Task: estimate the HSE06 + spin-orbit coupling result for electrons in Ca2ScTaO6 (space group P21/c).
Answer: highest power factor normalised by the relaxation time at 300 K 16 ×10¹⁰ W/(m K² s), highest power factor normalised by the relaxation time at 600 K 43 ×10¹⁰ W/(m K² s) and highest power factor normalised by the relaxation time at 900 K 68 ×10¹⁰ W/(m K² s)

Q: What does r2SCAN + spin-orbit coupling give for mobile electrons in Ba2In2O5 (barium indate) (space group #123) (remark: The undoped crystal's own electrons and holes change the coefficient by 10 μV/K or more up to 10¹⁸ per cm³ at 900 K, and the second set's often at heavier doping and lower temperature too. Those values hang on the gap, and on giving electrons and holes the same relaxation time. r2SCAN usually makes a gap too narrow. HSE06 gives these bands a gap of 1.45 eV)?
A: The highest power factor normalised by the relaxation time at 300 K is 2.0 ×10¹⁰ W/(m K² s), the highest power factor normalised by the relaxation time at 600 K is 5.4 ×10¹⁰ W/(m K² s) and the highest power factor normalised by the relaxation time at 900 K is 9.8 ×10¹⁰ W/(m K² s).

Q: What does r2SCAN + spin-orbit coupling give for mobile electrons in CaZn3(CO3)4 (space group #155)?
A: The highest power factor normalised by the relaxation time at 300 K is 8.8 ×10¹⁰ W/(m K² s), the highest power factor normalised by the relaxation time at 600 K is 22 ×10¹⁰ W/(m K² s) and the highest power factor normalised by the relaxation time at 900 K is 33 ×10¹⁰ W/(m K² s).

Q: What does HSE06 + spin-orbit coupling give for p-type carriers in TiRuSi (space group #62)?
A: The highest power factor normalised by the relaxation time at 300 K is 3.8 ×10¹⁰ W/(m K² s), the highest power factor normalised by the relaxation time at 600 K is 7.1 ×10¹⁰ W/(m K² s) and the highest power factor normalised by the relaxation time at 900 K is 14 ×10¹⁰ W/(m K² s).

Q: What does r2SCAN + spin-orbit coupling give for mobile electrons in Bi2Si3O9 (space group #176)?
A: The highest power factor normalised by the relaxation time at 300 K is 5.7 ×10¹⁰ W/(m K² s), the highest power factor normalised by the relaxation time at 600 K is 12 ×10¹⁰ W/(m K² s) and the highest power factor normalised by the relaxation time at 900 K is 14 ×10¹⁰ W/(m K² s).

Task: estimate the r2SCAN + spin-orbit coupling result for holes in ErAgSi (space group P-62m) (remark: The undoped crystal's own electrons and holes change the coefficient by 10 μV/K or more up to 10²¹ per cm³ at 300 K, up to 10²¹ at 600 K and up to 10²¹ at 900 K, and the second set's often at heavier doping and lower temperature too. Those values, of which some even have their sign reversed, hang on the overlap, and on giving electrons and holes the same relaxation time. r2SCAN can close a real gap. In the DFT code and without spin-orbit coupling, HSE06 gives these bands no gap).
Answer: highest power factor normalised by the relaxation time at 300 K 4.3 ×10¹⁰ W/(m K² s), highest power factor normalised by the relaxation time at 600 K 9.8 ×10¹⁰ W/(m K² s) and highest power factor normalised by the relaxation time at 900 K 14 ×10¹⁰ W/(m K² s)

Q: What does r2SCAN + spin-orbit coupling give for p-type carriers in Ba2ZnUO6 (space group #225)?
A: The highest power factor normalised by the relaxation time at 300 K is 21 ×10¹⁰ W/(m K² s), the highest power factor normalised by the relaxation time at 600 K is 45 ×10¹⁰ W/(m K² s) and the highest power factor normalised by the relaxation time at 900 K is 54 ×10¹⁰ W/(m K² s).

Task: estimate the r2SCAN + spin-orbit coupling result for holes in NH4LiPO3F (space group P21/c) (remark: The holes are so heavy that they may hop rather than move in bands, which the calculation assumes).
Answer: highest power factor normalised by the relaxation time at 300 K 4.6 ×10¹⁰ W/(m K² s), highest power factor normalised by the relaxation time at 600 K 5.2 ×10¹⁰ W/(m K² s) and highest power factor normalised by the relaxation time at 900 K 4.9 ×10¹⁰ W/(m K² s)

Q: What does HSE06 + spin-orbit coupling give for p-type carriers in Sr4Zn3F14 (space group #189) (remark: The holes are so heavy that they may hop rather than move in bands, which the calculation assumes)?
A: The highest power factor normalised by the relaxation time at 300 K is 7.6 ×10¹⁰ W/(m K² s), the highest power factor normalised by the relaxation time at 600 K is 9.4 ×10¹⁰ W/(m K² s) and the highest power factor normalised by the relaxation time at 900 K is 9.5 ×10¹⁰ W/(m K² s).

Task: estimate the r2SCAN + spin-orbit coupling result for p-type carriers in Tb2SnS5 (space group #55) (remark: The undoped crystal's own electrons and holes change the coefficient by 10 μV/K or more up to 10¹⁹ per cm³ at 600 K and up to 10²⁰ at 900 K, and the second set's often at heavier doping and lower temperature too. Those values, of which some even have their sign reversed, hang on the gap, and on giving electrons and holes the same relaxation time. r2SCAN usually makes a gap too narrow. In the DFT code and without spin-orbit coupling, HSE06 gives these bands a gap of 0.93 eV).
Answer: highest power factor normalised by the relaxation time at 300 K 7.8 ×10¹⁰ W/(m K² s), highest power factor normalised by the relaxation time at 600 K 17 ×10¹⁰ W/(m K² s) and highest power factor normalised by the relaxation time at 900 K 22 ×10¹⁰ W/(m K² s)

Task: estimate the r2SCAN + spin-orbit coupling result for holes in Tl3VSe4 (space group I-43m).
Answer: highest power factor normalised by the relaxation time at 300 K 37 ×10¹⁰ W/(m K² s), highest power factor normalised by the relaxation time at 600 K 58 ×10¹⁰ W/(m K² s) and highest power factor normalised by the relaxation time at 900 K 70 ×10¹⁰ W/(m K² s)

Q: What does HSE06 + spin-orbit coupling give for holes in omeiite (OsAs2) (space group Pnnm)?
A: The highest power factor normalised by the relaxation time at 300 K is 16 ×10¹⁰ W/(m K² s), the highest power factor normalised by the relaxation time at 600 K is 41 ×10¹⁰ W/(m K² s) and the highest power factor normalised by the relaxation time at 900 K is 66 ×10¹⁰ W/(m K² s).

Q: What does HSE06 + spin-orbit coupling give for p-type carriers in MgO (magnesium oxide) (space group #225)?
A: The highest power factor normalised by the relaxation time at 300 K is 20 ×10¹⁰ W/(m K² s), the highest power factor normalised by the relaxation time at 600 K is 52 ×10¹⁰ W/(m K² s) and the highest power factor normalised by the relaxation time at 900 K is 81 ×10¹⁰ W/(m K² s).

Task: estimate the HSE06 + spin-orbit coupling result for p-type carriers in BiInSe3 (space group #36).
Answer: highest power factor normalised by the relaxation time at 300 K 15 ×10¹⁰ W/(m K² s), highest power factor normalised by the relaxation time at 600 K 33 ×10¹⁰ W/(m K² s) and highest power factor normalised by the relaxation time at 900 K 44 ×10¹⁰ W/(m K² s)

Task: estimate the HSE06 + spin-orbit coupling result for mobile electrons in KTlO2 (space group #166).
Answer: highest power factor normalised by the relaxation time at 300 K 2.3 ×10¹⁰ W/(m K² s), highest power factor normalised by the relaxation time at 600 K 6.5 ×10¹⁰ W/(m K² s) and highest power factor normalised by the relaxation time at 900 K 12 ×10¹⁰ W/(m K² s)

Q: What does HSE06 + spin-orbit coupling give for electrons in Hg2CdZnS4 (space group I-42m)?
A: The highest power factor normalised by the relaxation time at 300 K is 1.4 ×10¹⁰ W/(m K² s), the highest power factor normalised by the relaxation time at 600 K is 3.9 ×10¹⁰ W/(m K² s) and the highest power factor normalised by the relaxation time at 900 K is 7.0 ×10¹⁰ W/(m K² s).

Q: What does r2SCAN + spin-orbit coupling give for mobile electrons in Sr3Al2Ge4 (space group #12) (remark: The undoped crystal's own electrons and holes change the coefficient by 10 μV/K or more up to 10¹⁹ per cm³ at 300 K, up to 10²⁰ at 600 K and up to 10²⁰ at 900 K, and the second set's often at heavier doping and lower temperature too. Those values, of which some even have their sign reversed, hang on the overlap, and on giving electrons and holes the same relaxation time. r2SCAN can close a real gap. HSE06 gives these bands no gap)?
A: The highest power factor normalised by the relaxation time at 300 K is 14 ×10¹⁰ W/(m K² s), the highest power factor normalised by the relaxation time at 600 K is 38 ×10¹⁰ W/(m K² s) and the highest power factor normalised by the relaxation time at 900 K is 62 ×10¹⁰ W/(m K² s).

Task: estimate the r2SCAN + spin-orbit coupling result for p-type carriers in Ca3N2 (calcium nitride) (space group #167) (remark: The undoped crystal's own electrons and holes change the coefficient by 10 μV/K or more up to 10¹⁸ per cm³ at 900 K, and the second set's often at heavier doping and lower temperature too. Those values hang on the gap, and on giving electrons and holes the same relaxation time. r2SCAN usually makes a gap too narrow. HSE06 gives these bands a gap of 1.72 eV).
Answer: highest power factor normalised by the relaxation time at 300 K 29 ×10¹⁰ W/(m K² s), highest power factor normalised by the relaxation time at 600 K 43 ×10¹⁰ W/(m K² s) and highest power factor normalised by the relaxation time at 900 K 44 ×10¹⁰ W/(m K² s)

Task: estimate the HSE06 + spin-orbit coupling result for mobile electrons in BaBiO(BO3) (space group #62).
Answer: highest power factor normalised by the relaxation time at 300 K 19 ×10¹⁰ W/(m K² s), highest power factor normalised by the relaxation time at 600 K 37 ×10¹⁰ W/(m K² s) and highest power factor normalised by the relaxation time at 900 K 48 ×10¹⁰ W/(m K² s)

Task: estimate the HSE06 + spin-orbit coupling result for electrons in La3YS6 (space group R-3).
Answer: highest power factor normalised by the relaxation time at 300 K 13 ×10¹⁰ W/(m K² s), highest power factor normalised by the relaxation time at 600 K 19 ×10¹⁰ W/(m K² s) and highest power factor normalised by the relaxation time at 900 K 21 ×10¹⁰ W/(m K² s)

Task: estimate the HSE06 + spin-orbit coupling result for mobile electrons in Ag2TiF6 (silver hexafluorotitanate) (space group #136) (remark: The electrons are so heavy that they may hop rather than move in bands, which the calculation assumes).
Answer: highest power factor normalised by the relaxation time at 300 K 5.1 ×10¹⁰ W/(m K² s), highest power factor normalised by the relaxation time at 600 K 5.6 ×10¹⁰ W/(m K² s) and highest power factor normalised by the relaxation time at 900 K 4.8 ×10¹⁰ W/(m K² s)

Task: estimate the r2SCAN + spin-orbit coupling result for mobile electrons in Ag3PS4 (silver thiophosphate) (space group #31).
Answer: highest power factor normalised by the relaxation time at 300 K 2.0 ×10¹⁰ W/(m K² s), highest power factor normalised by the relaxation time at 600 K 5.4 ×10¹⁰ W/(m K² s) and highest power factor normalised by the relaxation time at 900 K 11 ×10¹⁰ W/(m K² s)

Task: estimate the HSE06 + spin-orbit coupling result for p-type carriers in antifluorite lithium telluride.
Answer: highest power factor normalised by the relaxation time at 300 K 7.3 ×10¹⁰ W/(m K² s), highest power factor normalised by the relaxation time at 600 K 21 ×10¹⁰ W/(m K² s) and highest power factor normalised by the relaxation time at 900 K 41 ×10¹⁰ W/(m K² s)

Task: estimate the hybrid DFT (HSE06) result for electrons in NaDyS2 (space group R-3m).
Answer: highest power factor normalised by the relaxation time at 300 K 12 ×10¹⁰ W/(m K² s), highest power factor normalised by the relaxation time at 600 K 33 ×10¹⁰ W/(m K² s) and highest power factor normalised by the relaxation time at 900 K 61 ×10¹⁰ W/(m K² s)

Task: estimate the r2SCAN + spin-orbit coupling result for holes in Ca2Mg(PO4)2·2H2O (space group P-1).
Answer: highest power factor normalised by the relaxation time at 300 K 6.9 ×10¹⁰ W/(m K² s), highest power factor normalised by the relaxation time at 600 K 11 ×10¹⁰ W/(m K² s) and highest power factor normalised by the relaxation time at 900 K 13 ×10¹⁰ W/(m K² s)

Task: estimate the HSE06 + spin-orbit coupling result for holes in Ba2AlTaO6 (space group Fm-3m).
Answer: highest power factor normalised by the relaxation time at 300 K 36 ×10¹⁰ W/(m K² s), highest power factor normalised by the relaxation time at 600 K 71 ×10¹⁰ W/(m K² s) and highest power factor normalised by the relaxation time at 900 K 89 ×10¹⁰ W/(m K² s)

Task: estimate the HSE06 + spin-orbit coupling result for p-type carriers in Ba2B10O17 (space group #2) (remark: The holes are so heavy that they may hop rather than move in bands, which the calculation assumes).
Answer: highest power factor normalised by the relaxation time at 300 K 4.1 ×10¹⁰ W/(m K² s), highest power factor normalised by the relaxation time at 600 K 4.6 ×10¹⁰ W/(m K² s) and highest power factor normalised by the relaxation time at 900 K 4.5 ×10¹⁰ W/(m K² s)

Q: What does HSE06 + spin-orbit coupling give for p-type carriers in Ag3ZrF7 (space group #8) (remark: The holes are so heavy that they may hop rather than move in bands, which the calculation assumes)?
A: The highest power factor normalised by the relaxation time at 300 K is 8.2 ×10¹⁰ W/(m K² s), the highest power factor normalised by the relaxation time at 600 K is 7.1 ×10¹⁰ W/(m K² s) and the highest power factor normalised by the relaxation time at 900 K is 6.1 ×10¹⁰ W/(m K² s).

Task: estimate the HSE06 + spin-orbit coupling result for p-type carriers in magnesium metasilicate post-perovskite.
Answer: highest power factor normalised by the relaxation time at 300 K 33 ×10¹⁰ W/(m K² s), highest power factor normalised by the relaxation time at 600 K 77 ×10¹⁰ W/(m K² s) and highest power factor normalised by the relaxation time at 900 K 99 ×10¹⁰ W/(m K² s)

Task: estimate the r2SCAN + spin-orbit coupling result for p-type carriers in 2H-silicon carbide.
Answer: highest power factor normalised by the relaxation time at 300 K 11 ×10¹⁰ W/(m K² s), highest power factor normalised by the relaxation time at 600 K 36 ×10¹⁰ W/(m K² s) and highest power factor normalised by the relaxation time at 900 K 65 ×10¹⁰ W/(m K² s)

Q: What does r2SCAN + spin-orbit coupling give for p-type carriers in PtSi3P2 (space group #1) (remark: The undoped crystal's own electrons and holes change the coefficient by 10 μV/K or more up to 10¹⁹ per cm³ at 900 K, and the second set's often at heavier doping and lower temperature too. Those values hang on the gap, and on giving electrons and holes the same relaxation time. r2SCAN usually makes a gap too narrow. HSE06 gives these bands a gap of 1.00 eV)?
A: The highest power factor normalised by the relaxation time at 300 K is 10 ×10¹⁰ W/(m K² s), the highest power factor normalised by the relaxation time at 600 K is 29 ×10¹⁰ W/(m K² s) and the highest power factor normalised by the relaxation time at 900 K is 48 ×10¹⁰ W/(m K² s).

Q: What does r2SCAN + spin-orbit coupling give for p-type carriers in Si(PO4)(OH) (space group #15)?
A: The highest power factor normalised by the relaxation time at 300 K is 16 ×10¹⁰ W/(m K² s), the highest power factor normalised by the relaxation time at 600 K is 35 ×10¹⁰ W/(m K² s) and the highest power factor normalised by the relaxation time at 900 K is 45 ×10¹⁰ W/(m K² s).